{"compound": "AuSnBi", "space_group": "I4mm, #107", "method": "r2SCAN+rVV10", "ΔEf [eV per atom]": 0.08}
{"compound": "Co5Al6", "space_group": "Immm, #71", "method": "r2SCAN-L", "remark": "doubtful: it includes the strain energy of another functional's geometry", "ΔEf [eV per atom]": -0.54}
{"compound": "MnFe2PdPt2", "space_group": "P4mm", "method": "DFT-r2SCAN", "remark": "not the ground state", "ΔEf [eV per atom]": -0.36}
{"compound": "InAlB2N4", "space_group": "P3m1, #156", "method": "DFT (LDA)", "ΔEf [eV per atom]": -0.66}
{"compound": "Sn2TiS2Se4", "space_group": "P3m1, #156", "method": "r2SCAN+D3(BJ)", "ΔEf [eV per atom]": -0.76}
{"compound": "Y5Te7", "space_group": "C2/m", "method": "DFT-PBEsol", "ΔEf [eV per atom]": -1.41}
{"compound": "In2Se3S2", "space_group": "Cm, #8", "method": "MACE-MPA-0+D3(BJ) (machine-learned potential)", "ΔEf [eV per atom]": -0.32}
{"compound": "Co2IrAl4", "space_group": "R-3m, #166", "method": "MACE-MPA-0 (machine-learned potential)", "ΔEf [eV per atom]": -0.61}
{"compound": "Zr3Pd2Ni2Bi2Sb2", "space_group": "Pm, #6", "method": "DFT-HSE06", "remark": "doubtful: it includes the strain energy of another functional's geometry", "ΔEf [eV per atom]": -0.65}
{"compound": "YLuTa2N4O2", "space_group": "Fmm2, #42", "method": "DFT-HSE06", "remark": "doubtful: it includes the strain energy of another functional's geometry", "ΔEf [eV per atom]": -1.98}
{"compound": "PbGe10C3", "space_group": "Imm2, #44", "method": "BEEF-vdW", "remark": "doubtful: it includes the strain energy of another functional's geometry", "ΔEf [eV per atom]": 0.69}
{"compound": "CoPtNi2Si4", "space_group": "Pmm2, #25", "method": "DFT-PBEsol", "ΔEf [eV per atom]": -0.57}
{"compound": "Ga4Al3InAs6Bi2", "space_group": "Cm", "method": "DFT-r2SCAN", "ΔEf [eV per atom]": -0.32}
{"compound": "SrPbSn2O6", "space_group": "P4_2/mcm, #132", "method": "MACE-MPA-0 (machine-learned potential)", "ΔEf [eV per atom]": -1.95}
{"compound": "Cd2ZnS2Te", "space_group": "P3m1, #156", "method": "DFT-r2SCAN", "ΔEf [eV per atom]": -0.65}
{"compound": "Sr2CdO3", "space_group": "I4/mmm, #139", "method": "RPA@r2SCAN", "ΔEf [eV per atom]": -2.42}